[HSE] Bi3SbO7 (space group Cmcm), carriers: electrons: minimum eigenvalue of the non-SOC HSE06 electron effective mass tensor = 0.60 m₀, electron effective mass m* along the axis of largest mass (HSE06 hybrid functional, spin-orbit effects excluded) = 1.85 m₀, assured HSE06 electron DOS effective mass without spin-orbit coupling = 1.30 m₀, Fermi-surface complexity factor for electrons from the HSE06 hybrid functional neglecting spin-orbit interaction = 4.3, assured electron Fermi-surface complexity factor Nv*K* from non-SOC HSE06 = 2.2, smallest same-k energy spacing of the first and second conduction bands near the band edge in HSE06 without spin-orbit interaction = 0.00 eV